revTPSS predicts that GeHf2SnO8 (space group P-4m2) (remark: doubtful: it includes the strain energy of another functional's geometry) has an excess enthalpy over a mechanical mixture of P-4m2 GeHf3O8 and P-4m2 GeSn3O8 of -38.65 meV/atom.